{"formula": "Hf3Zn5", "sg": "Cmcm", "xc": "DFT-r2SCAN", "plasma frequency [eV]": 3.45, "rms Fermi velocity [×10⁵ m/s]": 3.89, "resistivity times mean free path [×10⁻¹⁶ Ω m²]": 17.0, "lowest plasma frequency [eV]": 3.32, "highest plasma frequency [eV]": 3.62, "resistivity times mean free path along best axis [×10⁻¹⁶ Ω m²]": 15.6}
{"formula": "CaFeGe2Ni", "sg": "I-4m2", "xc": "DFT-r2SCAN", "plasma frequency [eV]": 3.21, "rms Fermi velocity [×10⁵ m/s]": 3.82, "resistivity times mean free path [×10⁻¹⁶ Ω m²]": 18.8, "lowest plasma frequency [eV]": 1.10, "highest plasma frequency [eV]": 3.86, "resistivity times mean free path along best axis [×10⁻¹⁶ Ω m²]": 13.2}
{"formula": "Sc10Ge4N3", "sg": "I4/mmm", "xc": "DFT-r2SCAN", "plasma frequency [eV]": 2.71, "rms Fermi velocity [×10⁵ m/s]": 2.82, "resistivity times mean free path [×10⁻¹⁶ Ω m²]": 20.0, "lowest plasma frequency [eV]": 1.90, "highest plasma frequency [eV]": 3.03, "resistivity times mean free path along best axis [×10⁻¹⁶ Ω m²]": 16.1}
{"formula": "Ta4CoSi", "sg": "P4/mcc", "xc": "DFT-r2SCAN", "plasma frequency [eV]": 2.39, "rms Fermi velocity [×10⁵ m/s]": 2.18, "resistivity times mean free path [×10⁻¹⁶ Ω m²]": 21.9, "lowest plasma frequency [eV]": 2.16, "highest plasma frequency [eV]": 2.79, "resistivity times mean free path along best axis [×10⁻¹⁶ Ω m²]": 19.9}